DFT results

We ran r2SCAN+rVV10 on the reaction O-InMe2* + H2O + H2O → O-InMe(OH)* + CH4 + H2O (co-reactant's ligand exchange; following O-H* + InMe3 → O-InMe2* + CH4; the grafted In is bonded to one O and one OH of the surface) on α-cristobalite SiO₂(101) with 4.9 Q3 silanols (single Si-OH) per nm² (1.63 nm² cell) and found that its length of the new In-O bond in the product is 2.06 Å.